Simulation summary

Within PBEsol on r²SCAN geometries, Zr-for-Nb substitution in amorphous NbN (mean value over the sites sampled) (remark: not checked against measurements; a learned potential made the glass; sites were chosen for an easy hop of the host's atom) is found to have a vacancy binding energy, E<sub>b</sub>, with a neighbouring Nb vacancy (positive if attractive) of 0.10 eV, a barrier to jump into a neighbouring Nb vacancy of 1.24 eV and a vacancy-mechanism activation energy referenced to Nb self-diffusion, ΔE<sub>m</sub> − E<sub>b</sub> with E<sub>b</sub> positive for attraction of -0.40 eV. Within RPBE on r²SCAN geometries, V-for-Nb substitution in amorphous NbN (mean value over the sites sampled) (remark: not checked against measurements; a learned potential made the glass; sites were chosen for an easy hop of the host's atom) is found to have a vacancy binding energy, E<sub>b</sub>, with a neighbouring Nb vacancy (positive if attractive) of -0.07 eV, a barrier to jump into a neighbouring Nb vacancy of 1.02 eV and a vacancy-mechanism activation energy referenced to Nb self-diffusion, ΔE<sub>m</sub> − E<sub>b</sub> with E<sub>b</sub> positive for attraction of -0.36 eV.